monoclinic Ra₃Ba₅Pb₄ (#6); r2SCAN+rVV10; net moment: 0.00 μB per atom
Rb2Be2Si2O7 (Pnn2); r²SCAN; density: 3.11 g/cm³; energy above competing phases: -1 meV/atom; cohesive energy: 5.76 eV/atom [expt.: density 3.2 g/cm³ (single crystal)]